First-principles data

| Compound | Case | Theory | Remark | Energy relative to AbC AbbA stacking [meV per unit cell] | Interlayer spacing between the facing atomic planes [Å] | Electrostatic potential step (vacuum above minus below) [mV] |
|---|---|---|---|---|---|---|
| bilayer of GaSe-type Ga2SeTe (Te-Ga-Ga-Se from the bottom) on SnSe2 with its upper layer shifted 5/6 of the cell's long diagonal from AbC CaaC stacking | labels start at the bottom plane, anions in upper case, common lattice imposed by strain, AbC AbbA falls at 1/3 | r2SCAN+rVV10 | not checked against measurements; rough, as the gap is nearly or fully closed | 52.61 | 3.770 | -122.3 |